Simulation summary

Q: What does DFT (r2SCAN) give for the (001) Ba2SrTa2O5N2 surface [I4/mmm, No. 139]?
A: The ionisation energy I at the semilocal level is 2.86 eV and the electron affinity at the semilocal level is 1.39 eV.

Q: What does DFT (r2SCAN) give for Sc2Ti2O7 [C2/m, No. 12]?
A: The modulus of elasticity in shear is 52 GPa and the E is 139 GPa.

Task: estimate the r2SCAN+rVV10 result for the (111) KSiTe surface [Fm-3, No. 202].
Answer: ionisation energy 3.93 eV

Q: What does r2SCAN+rVV10 give for Cd3BeTe4 [P63mc, No. 186]?
A: The modulus of elasticity in shear is 17 GPa and the E is 46 GPa.

Q: What does DFT (r2SCAN) give for YCo2Si3 [P-3m1, No. 164]?
A: The incompressibility is 142 GPa.

Task: estimate the DFT (r2SCAN) result for YThGe2 [Amm2, No. 38].
Answer: volumetric mass density 7.88 g/cm3, E_compound − E_competing phases 92 meV per atom, cohesive energy (E_coh) 5.31 eV/atom and D(EF) 0.50 per eV per atom

Q: What does hybrid DFT (HSE06) give for strontium tellurite [P21/c, No. 14]?
A: The calculated energy band gap is 4.95 eV.

Task: estimate the r2SCAN+rVV10 result for ZnCrF7 [Imma, No. 74].
Answer: formation energy per atom -2.49 eV/atom